Calculations on InN4Sc2Y (Pmmm) with optB88-vdW yield a volume of 12.8 Å³/atom.